Simulation summary

1. Ba2Mg4AgGe3 in P-4m2: r²SCAN density of states at the Fermi level 0.20 per eV per atom
2. YSc9Zr2 in No. 123: r²SCAN density of states at the Fermi level 0.85 per eV per atom
3. La8RuIrPd2 in No. 10: r²SCAN density of states at the Fermi level 0.83 per eV per atom
4. TiRhPtCu in Pmmm: r²SCAN density of states at the Fermi level 0.17 per eV per atom
5. BaRhAl4Si2 in No. 123: r²SCAN density of states at the Fermi level 0.24 per eV per atom
6. Ta2Co3Ga in No. 194: r²SCAN density of states at the Fermi level 0.71 per eV per atom
7. Hf5MnZn4 in No. 123: r²SCAN density of states at the Fermi level 0.32 per eV per atom
8. Y3Ag4Si4 in No. 71: r²SCAN density of states at the Fermi level 0.21 per eV per atom